| compound | symmetry | system | method | remark | result |
|---|---|---|---|---|---|
| FePt6Ni5 | Cmmm | neutral Pt vacancy (next to 2 Fe, 6 Ni and 4 Pt), 36-atom cell | r2SCAN | - | average nearest-neighbor outward relaxation at the defect site -0.060 Å; largest host-atom relaxation distance 0.102 Å |
| Al1 Ge2 Ni2 Si1 | P1 | - | HSEsol+SOC | - | D(E) averaged from about 0.4 eV below to about 0.4 eV above EF 0.184 states/eV per atom |
| La3 O4 Te4 Y1 | C2 | - | r2SCAN | - | density ρ 6.495 g/cm^3; average distance from each atom to its closest neighbor 2.514 Å; unit cell dimension a 6.304 Å; lattice parameter b 13.92 Å; c 6.292 Å; β (conventional cell) 90.36 ° |
| Ag3 Al2 Ga1 (0 1 0) | Pmmn | 17.5 Å thick film | optB86b-vdW | doubtful | D(E) averaged from about 0.2 eV below to about 0.2 eV above EF 0.258 states/eV per atom |